Co on Si's site in diamond cubic Si in Fd-3m (charge -2, spin 3/2, about Td symmetry, nucleus: Si with 4 Si at 2.36 Å, 5.44 Å from the atom with the most spin, mean of 6 alike) was studied in DD-PBE0 on HSE06 geometries (remark: sensitive to the k-mesh), where its spin density integrated over the atom's Voronoi cell equals 0.001 electrons.

a free-standing (001) slab of tetragonal (P42/nmc) ZrO2 with 6 cation layers (hkl in the 3.6 × 3.6 × 5.2 Å cell setting, NH-for-O substitution at 1 per 26 Å² on each face) was studied in r2SCAN+rVV10 (remark: not checked against measurements; sensitive to the arrangement of H), where its magnitude of the vacuum-level offset between the two faces equals 0.00 eV and its ionisation potential shift relative to the clean slab (measured from the bulk valence band maximum, averaged over the two faces) equals -0.99 eV.

Within ωB97M(2) with measured sublimation enthalpies, the reaction Ir(acac)(CO)2(g) → Ir(s) + 2 CH2CO(g) + 1/2 C2H2(g) + 2 CO(g) + H2(g) (acac: acetylacetonate) (remark: the same calculation in ωB97M-V missed its lab check) is found to have a reaction enthalpy at 298 K of 5.43 eV.

The N–C complex (N_O–C_O) in baddeleyite-type HfO2 (charge +3, on the O site with 3 Hf at 2.04 to 2.14 Å, atom: Hf with 5 O at 2.00 to 2.11 Å, 1 N at 2.33 Å and 1 C at 2.47 Å, 2.3 Å from the defect) was studied in DFT (r2SCAN), where its net Bader charge on Hf in the ground state equals 2.57 e and its shift in the QTAIM atomic charge of Hf from its value in the defect-free crystal equals -0.08 e.

A Ga atom (bonded to 4 O; 3.16 Å from the defect) at an O vacancy holding one H (charge -1; as H on metal; the missing O was bonded to 2 In and 1 Zn; nearest metals In at 1.9 Å, In at 2.0 Å, In at 2.6 Å, Ga at 3.2 Å and Ga at 3.3 Å) in amorphous InGaZnO4 (cooled at 270 K/ps) was studied in DFT (r2SCAN) (remark: such values missed their lab check; a learned potential made the glass; metals trap two of the electrons, and in HSE06 such forms are almost never as stable as charge +1; includes a lasting rearrangement of the glass), where its C_Q (e²qQ/h) of ⁷¹Ga equals -7.4 MHz and its asymmetry parameter η of the electric field gradient tensor equals 0.53.

the gas-phase dissociative ionization e⁻ + Nb(NtBu)Br3 → NbBr3⁺ + NtBu + 2 e⁻ was studied in r2SCAN-D4//ωB97X-D3(BJ) (remark: not checked against measurements), where its thermodynamic threshold (T = 0 K) equals 13.19 eV.

the second transition state in the aqueous cleavage of the Ge-H bond of Ge(SiH3)F2-H (a cluster model of SiGe) by HF (3 further explicit waters, etchant at 1 mol/L, associative path; at this point: Ge-H breaks and H transfer) was studied in ωB97M-V/SMD//B3LYP-D4, where its WBI(Ge–H_leaving) equals 0.31, its charge of the central Ge in Knizia's intrinsic atomic orbital scheme equals 1.36 e and its charge of the departing H atom in the intrinsic atomic orbital basis equals -0.24 e.

Within PBE0-D3(BJ)//ωB97X-D3(BJ), the gas-phase abstraction Ni(EtCp)2 + H → Ni(cyclo[C(CHCH3)CHCHCHCH])(EtCp) + H2 (remark: the same calculation in ωB97M-V missed its lab check on transition metals' reaction enthalpies) is found to have a reaction enthalpy ΔHr (298 K) of -82.2 kJ mol⁻¹.

Me-amd adsorbed on Al/Ni-terminated NiAl(110) precovered with 12.8 Al per nm² (0.94 nm² cell, Me-amd: N,N'-dimethylacetamidinate) was studied in rev-vdW-DF2, where its smallest bond length between N of the adsorbate and Al of the surface equals 1.91 Å, its smallest bond length between C of the adsorbate and Al of the surface equals 2.13 Å, its maximum C-N bond length within the adsorbate equals 1.51 Å and its carbon–carbon bond length in the adsorbate equals 1.51 Å.

Sc-doped tetragonal (P42/nmc) HfO2 with Sc on 6.25% of cation sites and compensating vacancies on 1.56% of O sites (polar-phase (111) in-plane lattice, ε∥ = -2%, this phase in its lowest-energy epitaxial orientation, single quasirandom Hf30Sc2O63 supercell) was studied in HSE06 on r2SCAN+rVV10 geometries (remark: not checked against measurements; the tetragonal cell is distorted, and is tetragonal only on average), where its calculated band-gap energy (counting any defect levels) equals 5.85 eV.

Within ωB97M-V//ωB97X-D3(BJ), the gas-phase reaction AlFI⁻ → AlI + F⁻ (remark: not checked against measurements) is found to have a 0 K dissociation energy of 3.72 eV.

Within LAK, N on O's site in a stack of amorphous Al2O3 between TiN(001) electrodes (8.1 Å from the electrode's outer plane at interface 1, in the amorphous Al2O3, at a site bonded to 3 Al, 8.6×10¹³ per cm²) (remark: one site in one model; includes a wider rearrangement of the stack; not checked against measurements) is found to have a formation energy with EF at the electrode Fermi level, relative to N2 and O2 molecules of 2.38 eV.

Within rev-vdW-DF2, Ru(cyclo[C(CHCH3)CHCHCHCH]) adsorbed on Ru(10-11) (remark: this method missed its lab check) is found to have a reaction energy of formation from solid ruthenium, gaseous CH4 and gaseous H2 of 5.40 eV.

SiFI2(a) → SiI2(a) + F(a) on the Si-terminated (112) face of the tetragonal polymorph of MoSi2 was studied in harmonic transition-state theory on optB88-vdW//rev-vdW-DF2 (remark: the same calculation in rev-vdW-DF2 missed its lab check on barriers; a pose with a barely broken bond is lower; only an estimate, as no saddle converged), where its log10 of the reverse reaction rate per site in s⁻¹ at unit coverages and 300 °C equals 5.6.

Within DFT (r2SCAN), an O atom (bonded to 2 In and 1 Ga at 1.90 to 2.11 Å) in In-Ga-Zn oxide (amorphous, 2:1:2 metal atomic ratio) (defect-free quenched configuration #2) (remark: such values missed their lab check; a learned potential made the glass) is found to have a NQCC C_Q for ¹⁷O of 5.12 MHz and an asymmetry parameter η of the electric field gradient tensor of 0.45.

the reaction Mo(N(CH3)2)4* + H* → Mo(N(CH3)2)3* + HN(CH3)2* on Mo(321) was studied in harmonic transition-state theory on r2SCAN+rVV10//rev-vdW-DF2 (remark: the same calculation in rev-vdW-DF2 missed its lab check on barriers; the barrier may be far too high, as the path may not begin at the reactant's lowest pose; only an estimate, as no saddle converged; further bonds break past the saddle), where its log10(kf/s⁻¹) at 200 °C, per site at unit coverages equals 3.1, its log10(kf/s⁻¹) at 300 °C, per site at unit coverages equals 4.7, its log10(kf/s⁻¹) at 400 °C, per site at unit coverages equals 5.9 and its log10 of the reverse reaction rate per site in s⁻¹ at unit coverages and 300 °C equals -4.2.

Within r2SCAN+rVV10, silicon-doped monoclinic ZrO2, S.G. P21/c, 3.12% cation-site doping, 3.12% of O sites vacant and uncompensated (stress-free, Zr31SiO62 SQS supercell, one configuration) is found to have a monoclinic β angle of 99.2 ° and a unit-cell volume per cation site of 34.95 Å^3.

Within PBE0-D3(BJ)//ωB97X-D3(BJ), the gas-phase dissociative electron attachment e⁻ + CuCp(OH) → CuCp + OH⁻ (remark: not checked against measurements; the double hybrid and the other functionals disagree) is found to have a thermodynamic threshold (T = 0 K) of 1.39 eV.

Within rev-vdW-DF2//r2SCAN+rVV10, the reaction 1/2 S2(g) → S(surface) on initially bare Al(111), after adsorbing 4.8 S per nm² (0.83 nm² cell) (remark: r2SCAN+rVV10 missed its lab check) is found to have a mean ΔE_rxn from zero up to this coverage of -2.48 eV and a mean differential reaction energy over the coverage step from 3.6 per nm² to this coverage of -2.13 eV.

the gas-phase reaction AlH3 + H2O → AlH2(OH) + H2 was studied in PBE0-D3(BJ) (remark: not checked against measurements), where its ΔrH(298 K) equals -121.1 kJ mol⁻¹ and its reaction entropy change at 298 K, 1 bar equals -13 J/(mol K).

the gas-phase dissociative electron attachment e⁻ + Sn(OtBu)4 → Sn(OtBu)3 + OtBu⁻ was studied in PBE0-D3(BJ)//ωB97X-D3(BJ) (remark: not checked against measurements), where its thermodynamic threshold (T = 0 K) equals 1.49 eV.

the gas-phase dissociation AlMe(nPr) → AlMe + nPr was studied in CCSD(T)//ωB97X-D3(BJ) (remark: not checked against measurements), where its D_0 equals 1.62 eV.

Within harmonic transition-state theory on RPBE//rev-vdW-DF2, SiFI(a) → SiF(a) + I(a) on the Si-terminated (112) face of the tetragonal polymorph of WSi2 (remark: the surface itself rearranges; the saddle is mainly another motion than the bond's breaking) is found to have a log10 of the reverse reaction rate per site in s⁻¹ at unit coverages and 300 °C of 8.9.

4H-SiC:Sb (P63mc, [Sb] = 1.0×10²¹ cm⁻³, 2.08% of C sites) (neutral dopants periodically arranged on hexagonal sites (4 Si neighbors, symmetry 3m), undoped lattice constants from r2SCAN, SOC omitted) was studied in LAK on r2SCAN geometries (remark: the same calculation in HSE06 missed its lab check; another form is close in energy, and other methods may prefer it), where its optical effective mass for E ∥ c (pure host, rigid bands, equal electron count) equals 0.625 m_0 and its basal-plane (⊥ c) electron conductivity mass of the pristine host under equivalent rigid-band n-type doping equals 0.387 m_0.